{"formula": "ordered AlSb₀.₁₂₅As₀.₈₇₅", "sg": "F4̄3m, cubic", "case": "substitutional K on the Al site, an ordered alloy, on the 16e site with 4 As neighbours at a mean 2.48 Å", "xc": "HSE06", "dNN(K–As) at q = 0 [Å]": 2.90, "potassium displacement from the lattice site in the 0 charge state [Å]": 0.90, "dNN(K–As) at q = -1 [Å]": 2.84, "potassium displacement from the lattice site in the -1 charge state [Å]": 0.63, "dNN(K–As) at q = -2 [Å]": 2.93, "potassium displacement from the lattice site in the -2 charge state [Å]": 0.69}